Calculated properties

| Crystal | Symmetry | Case | Functional | Remark | Energy relative to the R3 order with 75% unlike pairs [meV/atom] |
|---|---|---|---|---|---|
| AlGa₂O₆Sc | No. 146 | ordered R3 structure with 12% unlike-atom pairs | r2SCANh | doubtful: it includes the strain energy of another functional's geometry | 4.124 |
| In2GaAlS6 | R3 | R3 order with 50% unlike pairs | PET-OMat-S (machine-learned potential) | - | 1.869 |